Simulation summary

Calculations on the neutral N vacancy (V(N)) (next to 3 Mo and 3 W) in Mo3N4W (#187) (supercell size: 32 atoms, reference: pure elements) with MACE-MPA-0 (machine-learned potential) yield a formation energy of 1.42 eV.
With LDA, we obtain for the NZr(10-10) surface (#194) (5.5 Å thick) an electron work function of 3.66 eV. As measured, NZr (Fm-3m) has a work function of 3.9 eV.